Within r²SCAN+D3(BJ), AlIn2Ga3As6 (space group #8) (remark: doubtful: it includes the strain energy of another functional's geometry) is found to have a ΔH_mix relative to InGaAs2 (R3m) and AlGaAs2 (R3m) of -2.777 meV per atom.

Within r²SCAN+D3(BJ), Al2InGa3As6 (space group #8) (remark: doubtful: it includes the strain energy of another functional's geometry) is found to have a ΔH_mix relative to InGaAs2 (R3m) and AlGaAs2 (R3m) of -3.022 meV per atom.

Within DFT-PBE, ordered Al0.125In0.375Ga0.5As (space group #160) (remark: doubtful: it includes the strain energy of another functional's geometry) is found to have a ΔH_mix relative to InGaAs2 (R3m) and AlGaAs2 (R3m) of 3.560 meV per atom.